With HSE, we obtain for the (110) surface of Ge2STe in P21/m (16.4 Å film) a calculated bandgap energy of 0.96 eV. With GGA-PBEsol, we obtain for the (0001) face of IrNi2Sc4 in #166 (14.4 Å thick film) a DOS within ~0.2 eV of EF of 0.545 states/eV per atom. Calculations on the (10-10) face of Cd2MgSe3 in #164 (13.7 Å thick film) with GGA-PBEsol yield a valence band maximum below the vacuum level of 5.94 eV. With HSE, we obtain for the (110) face of CuHf5Rh4 in #123 (6.9 Å thick film) a DOS within ~0.2 eV of EF of 0.415 states/eV per atom. Calculations on a neutral v_{Zn} center in Mg2SrZn2 in #139 (supercell size: 25 atoms) with GGA-PBEsol yield a DOS within ~0.4 eV of EF of 0.607 states/eV per atom. Calculations on the (10-10) face of 2H-AlCuO2 in #194 (7.4 Å thick film) with GGA-PBEsol yield a valence band maximum below the vacuum level of 4.85 eV. Calculations on the (110) face of BrCl4Na5 in #12 (3.8 Å thick film) with SevenNet-l3i5 (machine-learned potential) yield a surface energy of 0.32 J m⁻². Calculations on a Br_{Cl} center in ClEu2H3 in #164 (1 in every 4 substituted) with HISS yield a calculated largest eigenvalue gap in the neighborhood of the Fermi level of 1.874 eV, a calculated HOMO-LUMO energy gap ΔEHL of 1.874 eV, a net spin magnetisation per cell of 56 μ_B and a largest on-site spin moment of 6.818 μ_B. Calculations on the (010) face of Si4Ta3Zr2 in #14 (13.6 Å thick film) with r²SCAN yield a nearest-neighbor distance averaged over all atoms of 2.569 angstrom, a slab thickness between the outermost nuclei of 12.46 angstrom and a closest atom–atom distance of 2.412 angstrom. Calculations on the (11-20) surface of kotulskite (PdTe) in P63/mmc (6.2 Å film) with GGA-PBEsol yield a work function of 4.68 eV. Calculations on a Ti_{P} center in Ag3PSe4 in #31 (1 in every 4 substituted) with TM yield a calculated largest eigenvalue gap in the neighborhood of the Fermi level of 0.843 eV and a calculated HOMO-LUMO energy gap ΔEHL of 0.000 eV. With r²SCAN, we obtain for Al3Cu2Ni2 in #160 a cell parameter a of 2.693 angstrom and a c lattice constant of 42.30 angstrom. Calculations on the (010) face of Al4Cu5Ni in #8 (6.1 Å thick film) with PET-OMat-S (machine-learned potential) yield a surface energy of 1.36 J m⁻². With r²SCAN, we obtain for a Cd_{Cu} center (site 1 of 2) in kesterite Cu2Se4SnZn (doped with 10% cadmium) a cell parameter a of 5.745 angstrom, a c lattice constant of 11.47 angstrom, an average bond length at the dopant site (4 nearest neighbors) of 2.640 angstrom and a ΔV/V (per-atom volumes) of 2.393 %. Calculations on Pd substituting for Pt in Ca2PtNiN in P4/mmm (1 in 6) with r2SCAN+SOC yield a DOS within ~0.4 eV of EF of 0.379 states/eV per atom. With optB88-vdW, we obtain for the (001) face of CaNi4Sn6 in #121 (4.7 Å thick film) a DOS within ~0.2 eV of EF of 0.665 states/eV per atom.